First-principles data

[PBE] VHfTaC3 (P-3m1): density of states within about 0.4 eV of the Fermi level = 0.344 states/eV per atom
[PBE] RuCo₅ (P3̄m1, #164), (0001) in-plane biaxial strain of -2.4%: density of states within about 0.4 eV of the Fermi level = 1.039 states/eV per atom, spin polarisation near the Fermi level = -41.12 %, largest spin moment on one atom = 1.643 μB, energy relative to the unstrained cell = 20.60 meV/atom, mean in-plane stress, positive in tension = -12.11 GPa
[WC] Pt₅Ni₃Si₈ (Pm, #6), under 4.5 GPa pressure: density of states within about 0.4 eV of the Fermi level = 0.278 states/eV per atom
[SCAN] SnSi₁₁ (C222, #21), under 3 GPa pressure: density of states within about 0.4 eV of the Fermi level = 0.338 states/eV per atom
[PBEsol] TiMoN₂ (P3̄m1, #164), P3̄m1 atomic arrangement with 62% mixed pairs: density of states within about 0.4 eV of the Fermi level = 0.377 states/eV per atom, energy relative to the Cc order = -3.243 meV/atom
[PBE] Au₃AgCu₄Sn₄ (Amm2, #38): density of states within about 0.4 eV of the Fermi level = 0.317 states/eV per atom
[GFN1-xTB (tight binding)] SbB₅N₆ (R32, #155), using the AlB₅N₆ cell parameters: density of states within about 0.4 eV of the Fermi level = 0.426 states/eV per atom
[PBE] MgRuO₃ (C2/c, #15): density of states within about 0.4 eV of the Fermi level = 0.436 states/eV per atom, spin polarisation near the Fermi level = -55.71 %, largest spin moment on one atom = 1.684 μB, energy relative to the R-3 structure = 59.71 meV/atom